DFT results

Compound, Symmetry, Theory, Result
monoclinic K2InPuBr6, P21/c, r²SCAN+rVV10, first-neighbor distance r(Pu–Br) 2.86 Å; first-neighbor distance r(In–Br) 3.19 Å; first-neighbor distance r(K–Br) 3.25 Å
orthorhombic La6GeP4, Cmcm, r²SCAN+rVV10, average net Bader charge per La atom 1.52 e; average net Bader charge per Ge atom -1.95 e; average net Bader charge per P atom -1.79 e
monoclinic K5NpO5, C2, r²SCAN shifted to the HSE06 gap, calculated absorption threshold measured from the band-gap energy 0.02 eV; direct-transition absorption onset at α = 10 × 10⁴ cm⁻¹ 4.38 eV; direct-transition absorption coefficient α(589 nm) 0.00 per μm; η_max of an ideal 0.5 μm thick solar cell (direct transitions only) 14.6 %
monoclinic ordered Rb0.5Na0.5ZnBr3, C2/c, r²SCAN+rVV10 shifted to the HSE06 gap, long-wavelength refractive index 1.70; high-frequency dielectric constant ε∞ 2.87; RI at 589 nm 1.73; birefringence Δn at long wavelengths 0.037; optical anisotropy Δn (589 nm) 0.040; Vd 31